Computed values

At the PET-MAD-S 1.6 (machine-learned potential) level, BaRuPF (P4/nmm) (ε = +2% along [100], all other strain components zero) shows a strain energy of 3.431 meV per atom and a uniaxial stress σ (positive in tension) of 2.808 GPa.

According to r²SCAN, titanite-type CaGe2O5 (C2/c) (+1.2% biaxial strain in the (100) plane) has a me* of 0.34 m0.

At the mBEEF level, Nb4W2Mo3 (P-3m1) (+0.5% biaxial strain parallel to (0001)) (remark: doubtful) shows a DOS near EF (about ±0.2 eV) of 0.561 states/eV per atom.

According to GGA-PBEsol, Li3N (P6/mmm) (-1.2% biaxial strain parallel to (0001)) has a hole conductivity effective mass (directional harmonic mean) of 1.348 m0, a strain energy of 2.076 meV per atom and a mean in-plane normal stress in the tension-positive convention of -2.052 GPa.

At the r2SCAN-L level, Pt2B (P63/mmc) shows a formation enthalpy of -0.14 eV/atom.

According to r²SCAN, NaAlAsH (P63mc) has a G_VRH of 27.74 GPa, a Young's modulus E in the Hill approximation of 67.43 GPa, an elastic modulus C11 of 106.6 GPa, an elastic modulus C12 of 30.70 GPa and an elastic modulus C13 of 17.48 GPa.

At the r2SCAN+D3(BJ) level, RuN3O3Br (P63mc) (remark: doubtful) shows a hole conductivity effective mass (directional harmonic mean) of 2.252 m0.

At the PET-MAD-S 1.6 (machine-learned potential) level, CsCuGeF6 (P312) shows a formation enthalpy of -2.49 eV/atom.

According to PET-OMAD-S (machine-learned potential), Sn2GeC (P-6m2) has an elastic modulus C44 of 12.48 GPa, a Voigt-Reuss-Hill Poisson ratio ν_VRH of 0.335, a longitudinal wave velocity of the polycrystalline aggregate of 3.320 km/s, a speed of sound (shear waves, polycrystal) of 1.653 km/s and an elastic Debye temperature θD of 195.7 K.

At the HSE06+D3 level, C8H8N4O2 (P21/c) (at 1 GPa) shows a theoretical band gap of 5.59 eV.

According to r²SCAN, CsAgO (I4/mmm) has an elastic modulus C33 of 46.92 GPa, an elastic modulus C44 of 5.64 GPa, a Voigt-Reuss-Hill Poisson ratio ν_VRH of 0.335, a longitudinal wave velocity of the polycrystalline aggregate of 2.663 km/s, a speed of sound (shear waves, polycrystal) of 1.328 km/s and an elastic Debye temperature θD of 147.6 K.

At the GGA-PBEsol level, Ti4CrCu3 (P4/mmm) shows a total magnetic moment per atom of 0.20 Bohr magnetons per atom.

According to MS-PBEl, NaCrF6 (Fm-3m) (on the lattice of NaMoF6) has a near-EF spin polarization of 100 % and a largest atomic spin magnetic moment of 1.107 μ_B.

At the GGA-PBEsol level, LaGeBi2 (P4/mmm) (remark: without LO-TO splitting) shows a highest optical phonon frequency at Γ of 131 cm^-1.

At the PET-OMat-S (machine-learned potential) level, Hf2FeIr2NiAl2 (P-4m2) shows a mean atomic volume of 14.9 A^3/atom.

According to HSE, BaFeS2O8 (P-3m1) (uniaxial strain ∥ [0001]: -0.75%) has a mean lateral strain ε_lat of 0.175 %.

According to PET-OMat-S (machine-learned potential), Na2AgAuTe2 (Pmmn) has an energy relative to the ordered P-6m2 structure of 2.523 meV per atom.

According to r²SCAN, SrCaMg2Zn2Ge4 (C222) (uniaxial strain ∥ [001]: +1%) has a mean atomic volume of 21.2 A^3/atom.

At the RPA@r2SCAN level, HfMnIrGe (F-43m) shows a formation enthalpy of -0.47 eV/atom.

According to CHGNet 0.3.0 (machine-learned potential), La2Hf2O7 (C2/m) has an incompressibility of 100 GPa.

According to CHGNet 0.3.0 (machine-learned potential), TiHf2VO8 (C222) (+2% biaxial strain parallel to (100)) has a strain energy of 4.505 meV per atom and a mean in-plane normal stress in the tension-positive convention of 2.930 GPa.

According to WC, Rb2SnCl4 (C2/m) has a formation enthalpy of -1.72 eV/atom.

At the HSE level, Ti6TeS (Amm2) (Amm2 ordering, 0% unlike pairs) shows a DOS near EF (about ±0.4 eV) of 0.545 states/eV per atom.

According to r2SCAN+rVV10, TiZr3Se6Te2 (P3m1) (at 4.5 gigapascals) has a mean atomic volume of 23.6 A^3/atom.

At the HSE12s level, LaCdIn2Al4 (P4/mmm) (uniaxial strain ∥ [110]: +3%) shows a theoretical band gap of 0.00 eV.

At the PET-MAD-S 1.6 (machine-learned potential) level, Pb2GeTe3 (Immm) shows a G_VRH of 22.42 GPa, a Young's modulus E in the Hill approximation of 56.74 GPa, a Voigt-Reuss-Hill Poisson ratio ν_VRH of 0.266, a longitudinal wave velocity of the polycrystalline aggregate of 3.075 km/s, a speed of sound (shear waves, polycrystal) of 1.737 km/s and an elastic Debye temperature θD of 180.4 K.

At the r2SCAN+D3(BJ) level, C7H6ClN3O4S2 (P1) (+1% biaxial strain parallel to (001)) shows a strain energy of 0.102 meV per atom and a mean in-plane normal stress in the tension-positive convention of 0.282 GPa.

According to HSE, CsKUBr6 (F-43m) (remark: doubtful) has a DOS near EF (about ±0.2 eV) of 0.914 states/eV per atom and a near-EF spin polarization of 100 %.

According to r2SCAN+rVV10, Ge3C2 (I-4m2) (at 4 gigapascals) has a theoretical band gap of 0.00 eV.

According to GGA-PBEsol, Cr2TaZrC4 (P2/m) (on the lattice of Cr2TaNbC4) has a longitudinal wave velocity of the polycrystalline aggregate of 7.597 km/s, a speed of sound (shear waves, polycrystal) of 4.312 km/s and an elastic Debye temperature θD of 668.4 K.

According to WC, Ni3Se2 (Cmcm) (remark: doubtful: it includes the strain energy of another functional's geometry) has a formation enthalpy of -0.19 eV/atom. When Ni3Se2 (R32) is measured, the formation enthalpy is -179.5 kJ/mol (298.15 K, direct reaction calorimetry).

According to r²SCAN, HfTa2SiC4 (P3m1) has a mass per unit volume of 9.469 g/cm^3, a mean distance to the closest neighbouring atom of 2.013 angstrom, a unit cell dimension a of 3.358 angstrom, a unit-cell edge length c of 11.07 angstrom and a mean bond length between the Hf site and its 4 nearest neighbours of 2.140 angstrom.